Within optB88-vdW, TaNb$_{2}$Ru$_{9}$ (P4/mmm) (-0.8% uniaxial strain along [110]) is found to have a density of states within about 0.4 eV of the Fermi level of 1.104 states/eV per atom.

Ti$_{2}$Al$_{3}$C$_{4}$ (P6$_{3}$/mmc) (on the lattice of Hf2Al3C4) was studied in DFT (PBEsol), where its density of states within about 0.4 eV of the Fermi level equals 0.182 states/eV per atom.